Computed values

AuSbO3 [C2/m], Te on Sb's site, in equilibrium with the phases into which the crystal would decompose by r²SCAN with HSE06 band edges (remark: further charges may be stable; The perfect crystal gains by a distortion that a defect or a carrier set off in another calculation, so it is probably unstable at 0 K, and these numbers are for the undistorted form) → formation energy with Fermi level at valence band top (charge -1) 1.73 eV
AgIn3P2Se2 [P-4m2], P vacancy, in the growth that favours it most by r²SCAN+rVV10 with HSE06 band edges (remark: further charges may be stable) → formation energy with Fermi level at valence band top (charge +1) 1.93 eV, formation energy with Fermi level at valence band top (charge 0) 2.82 eV, formation energy with Fermi level at valence band top (charge -1) 3.22 eV, formation energy with Fermi level at valence band top (charge -2) 4.87 eV